Simulation summary

## Ca2Pd4AlGe3 (P-4m2), neutral Pd interstitial, supercell of 30 atoms
PBEsol results
density of states within about 0.4 eV of the Fermi energy: 0.475 states/eV per atom

## AgCuGa4 (P4/mmm), Mg-for-Ag substitution, substituted fraction x = 1/4
LDA results
density of states within about 0.4 eV of the Fermi energy: 0.312 states/eV per atom

## Ta5Nb5C2N3 (P3m1)
rMGGAC results
density of states within about 0.4 eV of the Fermi energy: 0.384 states/eV per atom

## Ba2Zn3TlSn4 (P-4m2)
PBEsol results
remark: doubtful
density of states within about 0.4 eV of the Fermi energy: 0.271 states/eV per atom

## NbAu (Cmme), W-for-Nb substitution, substituted fraction x = 1/16
GAM results
density of states within about 0.4 eV of the Fermi energy: 0.663 states/eV per atom

## ordered Ba0.5Sr0.5 (P63/mmc)
r2SCAN results
density of states within about 0.4 eV of the Fermi energy: 1.481 states/eV per atom

## Ti2VMoC4 (R3m), Nb-for-Ti substitution (site 1 of 2), substituted fraction x = 1/8
PBEsol results
remark: doubtful: the cells may differ in a second way, such as a distortion that only some of them made, so their differences needn't come from the stated change
density of states within about 0.4 eV of the Fermi energy: 0.359 states/eV per atom

## Hf3ZrCN2 (R3m), Cl-for-N substitution (next to 6 Hf), substituted fraction x = 1/8
PBEsol results
density of states within about 0.4 eV of the Fermi energy: 0.418 states/eV per atom

## ordered Zr0.5Ti0.5CuSi2 (P4mm), neutral Ti-site vacancy, supercell of 32 atoms
PBEsol results
density of states within about 0.4 eV of the Fermi energy: 0.416 states/eV per atom

## TaIr2 (Pnma), Nb substituting for Ta, 1 in 8
PBEsol results
density of states within about 0.4 eV of the Fermi energy: 0.568 states/eV per atom

## V3Ru5 (Pbam), Fe substituting for V (8-fold site), 1 in 12
HSE06 results
density of states within about 0.4 eV of the Fermi energy: 0.350 states/eV per atom
spin polarization ratio near the Fermi energy: 4.45 %
total spin moment per cell: 3.978 μ_B
maximum site-projected spin moment: 3.473 μ_B

## In2SbAsSn2S2 (Pm)
r2SCAN results
density of states within about 0.4 eV of the Fermi energy: 0.104 states/eV per atom
excess enthalpy over a mechanical mixture of R3m InSbSnS and R3m InAsSnS: 2.910 meV/atom

## MgAu7Al2 (Fmmm), Ag substituting for Au (11-fold site), 1 in 21
OFR2 results
density of states within about 0.4 eV of the Fermi energy: 0.293 states/eV per atom

## Mg2Ni3In3 (P63/mcm), Si-for-In substitution, substituted fraction x = 1/12
PBEsol results
density of states within about 0.4 eV of the Fermi energy: 0.379 states/eV per atom

## NiAg2Al5 (R3m), Zn-for-Ag substitution (next to 6 Ag and 6 Al), substituted fraction x = 1/8
r2SCAN results
density of states within about 0.4 eV of the Fermi energy: 0.406 states/eV per atom

## ordered HfAs0.5P0.5 (R-3m), Ta-for-Hf substitution, substituted fraction x = 1/32
r2SCAN results
density of states within about 0.4 eV of the Fermi energy: 0.385 states/eV per atom